{"compound": "VB2", "space_group": "P-3m1", "system": "Te substituting for B, 1 in 36", "method": "optB88-vdW", "remark": "doubtful: it includes the strain energy of another functional's geometry", "ΔE_sub [eV]": 12.1}
{"compound": "V₆MnIn intermetallic", "space_group": "No. 200", "system": "zinc substitutional on manganese (Zn_Mn), 1/4 substitution", "method": "SOGGA11", "remark": "doubtful: it includes the strain energy of another functional's geometry", "ΔE_sub [eV]": 0.2}
{"compound": "TaVO₅ (tantalum vanadium oxide)", "space_group": "No. 62", "system": "zinc substitutional on vanadium (Zn_V), 1/4 substitution", "method": "DFT-PBEsol", "ΔE_sub [eV]": 9.9}
{"compound": "ilmenite CdSnO₃", "system": "phosphorus substitutional on cadmium (P_Cd), 1/8 substitution", "method": "DFT-PBEsol", "ΔE_sub [eV]": 1.3}
{"compound": "delafossite CuAlO₂", "space_group": "No. 166", "system": "rhodium substitutional on aluminum (Rh_Al), 1/7 substitution", "method": "DFT-r2SCAN", "ΔE_sub [eV]": 6.0}
{"compound": "InTe (indium telluride)", "space_group": "No. 225", "system": "zirconium substitutional on indium (Zr_In), 1/16 substitution", "method": "DFT-PBEsol", "ΔE_sub [eV]": -0.9}
{"compound": "PdSe (palladium selenide)", "space_group": "No. 84", "system": "germanium substitutional on selenium (Ge_Se), 1/16 substitution", "method": "DFT-PBEsol", "ΔE_sub [eV]": 0.8}
{"compound": "Ba₂BiTaO₆ (barium bismuth tantalum oxide)", "space_group": "No. 148", "system": "germanium substitutional on tantalum (Ge_Ta), 1/4 substitution", "method": "SevenNet-0 (machine-learned potential)", "ΔE_sub [eV]": 5.4}
{"compound": "mullite-type Bi₂Al₄O₉", "system": "germanium substitutional on bismuth (Ge_Bi), 1/4 substitution", "method": "DFT-PBEsol", "ΔE_sub [eV]": 0.6}
{"compound": "stannite Cu₂ZnSnS₄", "system": "tantalum substitutional on zinc (Ta_Zn), 1/4 substitution", "method": "DFT-PBEsol", "ΔE_sub [eV]": 1.0}
{"compound": "Ba₂IrO₄ (barium iridium oxide)", "space_group": "No. 139", "system": "silicon substitutional on oxygen (Si_O) (next to 1 Ir), 1/20 substitution", "method": "DFT-r2SCAN", "ΔE_sub [eV]": 6.7}
{"compound": "galena (PbS)", "system": "rhodium substitutional on lead (Rh_Pb), 1/16 substitution", "method": "WC", "remark": "doubtful: it includes the strain energy of another functional's geometry", "ΔE_sub [eV]": 2.4}
{"compound": "BaAgGaGe₂ (barium silver gallium germanide)", "space_group": "No. 119", "system": "zinc substitutional on gallium (Zn_Ga), 1/5 substitution", "method": "DFT-r2SCAN", "ΔE_sub [eV]": -0.1}
{"compound": "Nb₂Co₈NiAl intermetallic", "space_group": "No. 156", "system": "iron substitutional on cobalt (Fe_Co) (site 4 of 4), 1/24 substitution", "method": "DFT-r2SCAN", "remark": "doubtful", "ΔE_sub [eV]": 0.0}
{"compound": "ZrTiMoCu intermetallic", "space_group": "No. 216", "system": "magnesium substitutional on titanium (Mg_Ti), 1/8 substitution", "method": "DFT-HSE06", "remark": "doubtful: it includes the strain energy of another functional's geometry", "ΔE_sub [eV]": 1.0}
{"compound": "MgScGa intermetallic", "space_group": "No. 157", "system": "tin substitutional on gallium (Sn_Ga) (next to 6 Mg and 3 Sc), 1/9 substitution", "method": "MACE-MPA-0 (machine-learned potential)", "ΔE_sub [eV]": 0.1}
{"compound": "Hf₃STe₅", "space_group": "No. 156", "system": "antimony substitutional on tellurium (Sb_Te) (site 5 of 5), 1/20 substitution", "method": "PET-OMat-S (machine-learned potential)", "remark": "doubtful: it includes the strain energy of another functional's geometry", "ΔE_sub [eV]": 1.4}
{"compound": "Rb2Ba3Cu2Sb2S10", "space_group": "P-1", "system": "As substituting for S (next to 1 Sb), 1 in 20", "method": "DFT (LDA)", "remark": "doubtful: it includes the strain energy of another functional's geometry", "ΔE_sub [eV]": 2.9}
{"compound": "Bi2Te3-type In2Te3", "space_group": "R-3m", "system": "Sb substituting for In, 1 in 14", "method": "MS-B86bl", "remark": "doubtful: it includes the strain energy of another functional's geometry", "ΔE_sub [eV]": -0.1}
{"compound": "Cu₂Sn intermetallic", "space_group": "No. 129", "system": "cadmium substitutional on tin (Cd_Sn), 1/8 substitution", "method": "DFT (LDA)", "remark": "doubtful: it includes the strain energy of another functional's geometry", "ΔE_sub [eV]": 0.3}
{"compound": "ZnGa₂O₄ spinel", "system": "beryllium substitutional on zinc (Be_Zn), 1/4 substitution", "method": "AM05", "remark": "doubtful: it includes the strain energy of another functional's geometry", "ΔE_sub [eV]": -1.4}
{"compound": "Co₄PtNiAl₂ intermetallic", "space_group": "No. 12", "system": "zinc substitutional on aluminum (Zn_Al), 1/8 substitution", "method": "DFT-HSE06", "remark": "doubtful: it includes the strain energy of another functional's geometry", "ΔE_sub [eV]": 0.4}
{"compound": "CuSn₂S₄ (copper tin sulfide)", "space_group": "No. 141", "system": "cadmium substitutional on copper (Cd_Cu), 1/4 substitution", "method": "PET-MAD-S 1.6 (machine-learned potential)", "ΔE_sub [eV]": 0.2}
{"compound": "AlB2-type YB2", "space_group": "P6/mmm", "system": "Re substituting for Y, 1 in 18", "method": "DFT-r2SCAN", "remark": "doubtful", "ΔE_sub [eV]": 1.1}
{"compound": "ordered GaP₀.₃₇₅As₀.₂₅Sb₀.₃₇₅", "space_group": "No. 156", "system": "germanium substitutional on gallium (Ge_Ga) (next to 1 P and 3 Sb), 1/24 substitution", "method": "SevenNet-l3i5 (machine-learned potential)", "ΔE_sub [eV]": 0.6}
{"compound": "L12 MnNi₃", "system": "tin substitutional on nickel (Sn_Ni), 1/24 substitution", "method": "GAM", "remark": "doubtful: it includes the strain energy of another functional's geometry", "ΔE_sub [eV]": -0.8}
{"compound": "La2Pd4As3P", "space_group": "P-4m2", "system": "Ag substituting for Pd (site 1 of 3), 1 in 16", "method": "DFT-PBEsol", "ΔE_sub [eV]": 1.0}
{"compound": "InAl3B2As6", "space_group": "P1", "system": "Zn substituting for B (site 1 of 2), 1 in 8", "method": "DFT-HSE06", "remark": "doubtful: it includes the strain energy of another functional's geometry", "ΔE_sub [eV]": -1.8}
{"compound": "monazite-type LaVO₄", "system": "arsenic substitutional on oxygen (As_O) (site 1 of 4), 1/16 substitution", "method": "DFT (LDA)", "remark": "doubtful: it includes the strain energy of another functional's geometry", "ΔE_sub [eV]": 7.0}
{"compound": "pyrochlore-type In₂Si₂O₇", "system": "lead substitutional on indium (Pb_In), 1/8 substitution", "method": "DFT-r2SCAN", "ΔE_sub [eV]": 3.2}
{"compound": "Co₄N (cobalt nitride)", "space_group": "No. 221", "system": "phosphorus substitutional on nitrogen (P_N), 1/8 substitution", "method": "DFT (LDA)", "remark": "doubtful: it includes the strain energy of another functional's geometry", "ΔE_sub [eV]": 1.0}
{"compound": "α-AgGaO₂", "space_group": "No. 166", "system": "molybdenum substitutional on gallium (Mo_Ga), 1/7 substitution", "method": "DFT-HSE06", "remark": "doubtful: it includes the strain energy of another functional's geometry", "ΔE_sub [eV]": 1.0}